formula; system; functional; remark; result
In-Zn-O in the amorphous phase (In:Zn at. ratio 1:2); "In atom (bonded to 6 O; 2.53 Å from the defect) at interstitial H (charge -1; as a hydroxyl; nearest metals In at 2.5 Å, In at 2.6 Å, In at 2.8 Å, In at 2.9 Å and In at 3.3 Å)"; r2SCAN meta-GGA; "such values missed their lab check, which had only other elements; a learned potential made the glass; metals trap two of the electrons, and in HSE06 such forms are almost never as stable as charge +1; includes a lasting rearrangement of the glass"; "C_Q (e²qQ/h) of ¹¹⁵In 231 MHz; electric field gradient asymmetry parameter 0.75"
In-Ga-O in the amorphous phase (In:Ga at. ratio 3:1); In atom (bonded to 6 O at 2.09 to 2.31 Å), defect-free quenched configuration #7; r2SCAN with semicore states; "such values missed their lab check, which had only other elements; a learned potential made the glass"; C_Q (e²qQ/h) of ¹¹⁵In -235 MHz
amorphous In-Zn oxide (In:Zn = 5:1); "In atom (bonded to 7 O; 3.62 Å from the defect) at an O vacancy (charge 0; the missing O was bonded to 3 In and 1 Zn; nearest metals In at 2.0 Å, In at 2.2 Å, In at 2.5 Å, Zn at 3.3 Å and In at 3.5 Å)"; HSE06 on r2SCAN geometries; "such values missed their lab check, which had only other elements; a learned potential made the glass; it may ionize in a larger cell; the sign means little, as η is near 1"; C_Q (e²qQ/h) of ¹¹⁵In 186 MHz
In-Zn-O in the amorphous phase (In:Zn at. ratio 2:1); "In atom (bonded to 5 O; to 6 O without the defect; 2.61 Å from the defect) at interstitial H (charge -1; as a hydroxyl; nearest metals In at 2.5 Å, Zn at 2.5 Å, In at 2.6 Å, In at 2.7 Å and In at 3.0 Å)"; r2SCAN meta-GGA; "such values missed their lab check, which had only other elements; a learned potential made the glass; it may ionize in a larger cell; metals trap two of the electrons, and in HSE06 such forms are almost never as stable as charge +1"; "C_Q (e²qQ/h) of ¹¹⁵In 252 MHz; electric field gradient asymmetry parameter 0.41"
amorphous phase of In-Ga-Zn-O with 2:1:1 cation stoichiometry; In atom (bonded to 6 O at 2.11 to 2.43 Å), defect-free quenched configuration #8; LAK on r2SCAN geometries; "such values missed their lab check, which had only other elements; a learned potential made the glass"; C_Q (e²qQ/h) of ¹¹⁵In -262 MHz
amorphous In-Ga oxide (In:Ga = 2:1); "In atom (bonded to 6 O; 3.67 Å from the defect) at interstitial H (charge -1; as H on metal; nearest metals Ga at 1.5 Å, In at 2.5 Å, Ga at 2.6 Å, Ga at 3.1 Å and In at 3.4 Å)"; HSE06 on r2SCAN geometries; "such values missed their lab check, which had only other elements; a learned potential made the glass; usually not the lowest form at this charge; includes a lasting rearrangement of the glass"; C_Q (e²qQ/h) of ¹¹⁵In 134 MHz
amorphous phase of In-Ga-Zn-O with 5:1:6 cation stoichiometry; "In atom (bonded to 4 O; to 5 O without the defect; 2.33 Å from the defect) at an O vacancy with one H 3.2 Å away (charge -1; as H on metal; the missing O was bonded to 1 In, 1 Ga and 1 Zn; the metals nearest to the vacant site are In at 1.7 Å, In at 2.0 Å, In at 2.3 Å, Zn at 2.3 Å and Zn at 3.7 Å)"; LAK on r2SCAN geometries; "such values missed their lab check, which had only other elements; a learned potential made the glass; the structure isn't a minimum in HSE06; metals trap two of the electrons, and in HSE06 such forms are almost never as stable as charge +1"; C_Q (e²qQ/h) of ¹¹⁵In 216 MHz
amorphous In2O3; In atom (bonded to 6 O at 2.11 to 2.59 Å), defect-free, quenched sample 5; LAK on r2SCAN geometries; "such values missed their lab check, which had only other elements; a learned potential made the glass"; C_Q (e²qQ/h) of ¹¹⁵In -207 MHz
amorphous In-Ga oxide (In:Ga = 1:2); "In atom (bonded to 5 O; 2.94 Å from the defect) at an O vacancy (charge +2; the missing O was bonded to 2 In and 1 Ga; nearest metals In at 2.1 Å, Ga at 2.2 Å, In at 2.5 Å, In at 2.9 Å and In at 3.1 Å)"; HSE06 on r2SCAN geometries; "such values missed their lab check, which had only other elements; a learned potential made the glass; includes a lasting rearrangement of the glass"; C_Q (e²qQ/h) of ¹¹⁵In 149 MHz
amorphous phase of In-Ga-Zn-O with 10:1:1 cation stoichiometry; "In atom (bonded to 4 O; to 5 O without the defect; 2.43 Å from the defect) at an O vacancy (charge 0; the missing O was bonded to 4 In; nearest metals In at 1.8 Å, In at 2.0 Å, In at 2.4 Å, In at 2.7 Å and In at 3.9 Å)"; HSE06 on r2SCAN geometries; "such values missed their lab check, which had only other elements; a learned potential made the glass"; C_Q (e²qQ/h) of ¹¹⁵In -273 MHz
amorphous In-Ga-Zn oxide (In:Ga:Zn = 4:1:1); In atom (bonded to 6 O at 2.13 to 2.35 Å), defect-free, quenched sample 7; r2SCAN with semicore states; "such values missed their lab check, which had only other elements; a learned potential made the glass"; C_Q (e²qQ/h) of ¹¹⁵In -120 MHz
In-Zn-O in the amorphous phase (In:Zn at. ratio 1:1); "In atom (bonded to 6 O; to 5 O without the defect; 2.75 Å from the defect) at interstitial H (charge -1; as a hydroxyl; nearest metals Zn at 2.5 Å, In at 2.6 Å, In at 2.8 Å, Zn at 2.8 Å and In at 3.5 Å)"; LAK on r2SCAN geometries; "such values missed their lab check, which had only other elements; a learned potential made the glass; it may ionize in a larger cell; metals trap two of the electrons, and in HSE06 such forms are almost never as stable as charge +1; includes a lasting rearrangement of the glass"; C_Q (e²qQ/h) of ¹¹⁵In 167 MHz
amorphous phase of In-Ga-Zn-O with 5:1:3 cation stoichiometry; In atom (bonded to 6 O at 2.10 to 2.39 Å), defect-free quenched configuration #6; r2SCAN with semicore states; "such values missed their lab check, which had only other elements; a learned potential made the glass; the sign means little, as η is near 1"; C_Q (e²qQ/h) of ¹¹⁵In 211 MHz
amorphous In-Ga-Zn oxide (In:Ga:Zn = 1:4:1); "In atom (bonded to 6 O; 3.56 Å from the defect) at an O vacancy (charge +2; the missing O was bonded to 1 Ga and 2 Zn; nearest metals Ga at 2.2 Å, Zn at 2.4 Å, Zn at 2.6 Å, Ga at 3.2 Å and Ga at 3.5 Å)"; LAK on r2SCAN geometries; "such values missed their lab check, which had only other elements; a learned potential made the glass; includes a lasting rearrangement of the glass"; C_Q (e²qQ/h) of ¹¹⁵In -156 MHz
amorphous phase of In-Ga-Zn-O with 3:1:1 cation stoichiometry; "In atom (neighbours O at 2.13, 2.13, 2.16, 2.20 and 2.31 Å; H at 2.02 Å; nearest metal Ga at 3.02 Å; 2.02 Å from the defect) at an O vacancy holding one H (charge -1; as H on metal; the missing O was bonded to 4 In; nearest metals In at 2.2 Å, In at 2.3 Å, In at 2.5 Å, In at 2.6 Å and Ga at 3.5 Å)"; HSE06 on r2SCAN geometries; "such values missed their lab check, which had only other elements; a learned potential made the glass; it may ionize in a larger cell; metals trap two of the electrons, and in HSE06 such forms are almost never as stable as charge +1"; "C_Q (e²qQ/h) of ¹¹⁵In 162 MHz; electric field gradient asymmetry parameter 0.26"
amorphous phase of In-Ga-Zn-O with 3:2:1 cation stoichiometry; "In atom (with a share of the trapped electrons; neighbours O at 2.13, 2.13 and 2.18 Å; nearest metal Zn at 3.04 Å; 1.7 Å from the defect) at an O vacancy (charge 0; the missing O was bonded to 2 In, 1 Ga and 1 Zn; nearest metals In at 1.7 Å, Ga at 1.8 Å, Zn at 2.2 Å, In at 2.4 Å and In at 3.4 Å)"; HSE06 on r2SCAN geometries; "such values missed their lab check, which had only other elements; a learned potential made the glass"; "C_Q (e²qQ/h) of ¹¹⁵In 407 MHz; electric field gradient asymmetry parameter 0.15"
In-Ga-O in the amorphous phase (In:Ga at. ratio 1:1); "In atom (bonded to 4 O and 1 H; to 5 O without the defect; 1.84 Å from the defect) at interstitial H (charge -1; as H on metal; nearest metals Ga at 1.7 Å, In at 1.8 Å, Ga at 2.7 Å, In at 3.1 Å and Ga at 3.3 Å)"; HSE06 on r2SCAN geometries; "such values missed their lab check, which had only other elements; a learned potential made the glass; usually not the lowest form at this charge; includes a lasting rearrangement of the glass"; C_Q (e²qQ/h) of ¹¹⁵In -287 MHz
amorphous In-Ga-Zn oxide (In:Ga:Zn = 2:3:1); "In atom (bonded to 6 O; to 5 O without the defect; 2.84 Å from the defect) at an O vacancy (charge +2; the missing O was bonded to 4 In; nearest metals In at 2.2 Å, In at 2.4 Å, In at 2.6 Å, Ga at 2.7 Å and In at 2.8 Å)"; r2SCAN meta-GGA; "such values missed their lab check, which had only other elements; a learned potential made the glass"; "C_Q (e²qQ/h) of ¹¹⁵In 363 MHz; electric field gradient asymmetry parameter 0.71"
amorphous phase of In-Ga-Zn-O with 2:1:2 cation stoichiometry; "In atom (bonded to 6 O; to 5 O without the defect; 3.89 Å from the defect) at interstitial H (charge -1; as H on metal; nearest metals Ga at 1.6 Å, Ga at 1.9 Å, Zn at 3.1 Å, In at 3.1 Å and Ga at 3.4 Å)"; r2SCAN meta-GGA; "such values missed their lab check, which had only other elements; a learned potential made the glass; usually not the lowest form at this charge; includes a lasting rearrangement of the glass"; "C_Q (e²qQ/h) of ¹¹⁵In -144 MHz; electric field gradient asymmetry parameter 0.64"
amorphous In-Ga-Zn oxide (In:Ga:Zn = 1:2:1); "In atom (bonded to 4 O; to 5 O without the defect; 2.88 Å from the defect) at an O vacancy (charge +2; the missing O was bonded to 1 In, 1 Ga and 1 Zn; nearest metals Zn at 2.4 Å, Ga at 2.8 Å, In at 2.9 Å, Ga at 3.1 Å and Ga at 3.2 Å)"; HSE06 on r2SCAN geometries; "such values missed their lab check, which had only other elements; a learned potential made the glass; the sign means little, as η is near 1"; C_Q (e²qQ/h) of ¹¹⁵In -205 MHz
amorphous In-Ga-Zn oxide (In:Ga:Zn = 2:1:3); "In atom (bonded to 5 O; 2.97 Å from the defect) at an O vacancy (charge 0; the missing O was bonded to 2 In and 1 Zn; nearest metals In at 2.0 Å, Zn at 2.3 Å, In at 2.6 Å, Zn at 2.6 Å and In at 3.0 Å)"; HSE06 on r2SCAN geometries; "such values missed their lab check, which had only other elements; a learned potential made the glass; it may ionize in a larger cell"; C_Q (e²qQ/h) of ¹¹⁵In -150 MHz